DFT results

Crystal	Space group	Case	Method	Remark	Result
orthorhombic Y3RuO7 (yttrium ruthenium oxide)	C2221, #20	-	r²SCAN	-	energy of formation -3.05 eV/atom
SrZn2N2	P-3m1	neutral Zn vacancy	r2SCAN with the RPA's correction	-	energy of a vacancy of Zn with the RPA's correction 2.96 eV
HfMoSi	P-62m	-	r²SCAN	-	shear modulus 102 GPa; Young's modulus 259 GPa
orthorhombic BaCa2Al2Si2 (barium calcium aluminum silicide)	Immm, #71	(011) slab	r²SCAN	-	surface energy 0.89 J/m2
cubic intermetallic Y12Ni6In	Im-3, #204	-	r2SCAN+rVV10	-	density 5.60 g/cm³; energy above competing phases -6 meV/atom; cohesive energy 4.77 eV/atom; states at Fermi level 0.88 per eV per atom
trigonal intermetallic TiIrZn	P-3m1, #164	(11-20) slab	r²SCAN	-	work function 4.44 eV
trigonal Y3C2 (yttrium carbide)	P-3m1, #164	-	r2SCAN+rVV10, for its lowest face	-	surface energy 0.67 J/m²; work function 3.67 eV
monoclinic Y8Sc23TcO48 (yttrium scandium technetium oxide)	P2, #3	-	r²SCAN	the magnetic order is undecided	net moment 0.03 μB/atom
orthorhombic Bi2GeO5	Cmc21, #36	neutral vacant Bi site (VBi)	r²SCAN	-	change of the net moment by a vacancy 1 μB
monoclinic lead thiocyanate	C2/c, #15	-	HSE	-	calculated least direct gap 3.52 eV; calculated band gap with spin-orbit coupling 2.96 eV
AgGaTe2	I-42d	-	HSE	-	net moment 0.00 μB/atom
trigonal Th2AsTe2	P-3m1, #164	-	r2SCAN+rVV10	-	density 7.71 g/cm³; energy above competing phases 91 meV/atom; cohesive energy 5.57 eV/atom; states at Fermi level 0.39 per eV per atom